Simulation summary

compound; method; remark; Allen-Feldman thermal conductivity at 600 K [W/m-K]
Hf21.6Al19.9O29.2N29.2 glass; r²SCAN+rVV10; "a learned potential made the glass; this method failed its lab check; its conductivities tend to be low"; 0.968